a Si vacancy near the SiO2/4H-SiC(1-100) interface (1.9 Å into the 4H-SiC from interface 1, at a site bonded to 4 C) was studied in HSE06 hybrid DFT (remark: one site in one model; this method missed its lab check), where its isotropic C-13 hyperfine parameter of the atom with the largest spin population, charge -1 equals 65.4 MHz.